First-principles data

According to HSE06 on r2SCAN geometries, F-43m GaAs containing 8.1×10²⁰ cm⁻³ of Te_As defects (3.7% of As sites) (neutral dopants on a regular lattice, r2SCAN cell of the dopant-free crystal, SOC off) (remark: not checked against measurements) has a conduction band energy at the L point with respect to the CBM in the pristine host of 0.405 eV and a change in L-valley energy upon doping, measured from the conduction band edge of -0.015 eV.
According to harmonic transition-state theory on optB88-vdW//rev-vdW-DF2, scission of surface-bound CCHC(C)O into surface-bound CCHCO and a carbon adatom on Ru(10-15) (remark: the same calculation in rev-vdW-DF2 missed its lab check on barriers) has a log10(k1/s⁻¹), forward step, T = 200 °C of 0.0, a log10(k1/s⁻¹), forward step, T = 300 °C of 2.3, a log10(k1/s⁻¹), forward step, T = 400 °C of 3.9 and a log10 of the backward rate constant in site⁻¹ s⁻¹ at 300 °C and unit coverages of 3.3.
At the r2SCAN + T-matrix and Boltzmann transport level, fluorine at the arsenic position in ZB gallium monoarsenide (charge state +2, off-center F, free-carrier scattering neglected, defect concentration 1×10²⁰ cm⁻³) (remark: this method missed its lab check on dopants that give free carriers) shows a mean phonon-defect scattering rate at 0.5 THz (mass perturbation only) of 0.0068 ns⁻¹, a mean phonon-defect scattering rate at 1 THz (mass perturbation only) of 0.12 ns⁻¹, a mean phonon-defect scattering rate at 1.5 THz (mass perturbation only) of 0.69 ns⁻¹, a mean phonon-defect scattering rate at 2 THz (mass perturbation only) of 3.7 ns⁻¹, a mean phonon-defect scattering rate at 3 THz (mass perturbation only) of 17 ns⁻¹ and a mean phonon-defect scattering rate at 4 THz (mass perturbation only) of 5.7 ns⁻¹.
At the r2SCAN on r2SCAN+rVV10 geometries level, 2H-WSe2 (P63/mmc) with As on 2.08% of the Se sites (6.7×10²⁰ cm⁻³) (bulk layered crystal, periodic array of neutral dopants, at the undoped r2SCAN+rVV10 lattice, no spin-orbit coupling) (remark: not checked against measurements) shows a valence band maximum minus Fermi energy for the pristine crystal with an equal number of holes in the rigid-band picture of 0.294 eV and a DOS at the Fermi level in the rigid-band approximation (undoped host, same hole density) of 5.3e+21 per eV per cm³.
According to r2SCAN+rVV10, RuO4 adsorbed on a full inhibitor layer of 1,2,4-triazole (bound by triazole → C2H2N3* + ½ H2; 5.6 per nm²), less one molecule per cell, on bare TiN(100) (1.78 nm² cell) has a shortest O–Ti distance between the molecule and the surface (O in the molecule, Ti in the surface) of 1.76 Å, a h(Ru) of the precursor above the uppermost heavy atom of the unperturbed layer of -1.1 Å and a net molecular charge in the adsorbed state (Bader partitioning) of -1.98 e.
At the ωB97M-V//ωB97X-D3(BJ) level, the gas-phase dissociative ionization e⁻ + Rh(SiH3)(CO) → Rh(CO)⁺ + SiH3 + 2 e⁻ (remark: not checked against measurements; unsure, as CCSD(T) disagrees) shows a thermodynamic threshold energy at 0 K of 10.38 eV.
At the HSE06 on r2SCAN+rVV10 geometries level, the MoSSe/MoSe₂ van der Waals bilayer (AbA BcB, upper layer ordered S-Mo-Se from the interface) (site order bottom to top, uppercase = anion, coherently strained layers) (remark: not checked against measurements) shows a computed band gap of 1.2 eV.
At the r2SCAN+rVV10 level, a substrate-free Hf₀.₅Zr₀.₅O₂ film 12 cation layers thick, cut parallel to the (101) plane of the monoclinic P21/c crystal (alternately stacked hafnium and zirconium planes, uncoated) (remark: not checked against measurements; the k-mesh can miss a band edge) shows a mean ionization potential (IP) of the top and bottom surfaces of 6.24 eV, an electron affinity referenced to the mean vacuum level of the two surfaces of 1.85 eV and a computed band gap (counting any surface states) of 4.4 eV.
At the r2SCAN + spin-orbit coupling + Boltzmann transport level, TaPd2 in Immm (remark: the same calculation in r2SCAN missed its lab check) shows an electrical resistivity due to phonon scattering at 373 K, current along a of 17.1 micro-ohm cm, an electron-phonon resistivity at 373 K along [010] of 15.4 micro-ohm cm, a c-axis phonon-limited resistivity at 373 K of 40.4 micro-ohm cm and a direction-averaged phonon-limited resistivity at 373 K of 20.2 micro-ohm cm.
At the r2SCAN+rVV10 level, a slab model of the orthorhombic Pca21 HfO₂ (111) surface (free-standing, 8 cation layers) (4 adsorbed H₂O per face in a 45 Å² cell, negative face given 1 H⁺ taken from the positive face, polar direction c) (remark: not checked against measurements) shows a polar displacement ratio u_mid/u_bulk (mid-film component along u_bulk) of 102 %, an absolute in-plane polar displacement of the cations with respect to the anions at mid-film of 0.233 Å and a polar displacement of cations relative to anions at the film center, toward the positive surface of 0.180 Å.
According to rev-vdW-DF2, splitting of chemisorbed TaBr₃ into adsorbed TaBr₂ and a bromine adatom on Al-terminated Al₃Ta(110) (remark: this method missed its lab check) has an energy barrier for the surface reaction from the adsorbed initial state of 0.29 eV.
At the HSE06+rVV10 on r2SCAN+rVV10 geometries level, single Ni atom on a freestanding h-BN sheet, one layer thick, with one B atom removed (remark: not checked against measurements; leaving the opening costs more) shows a through-sheet diffusion barrier from where the atom lands of 0.86 eV.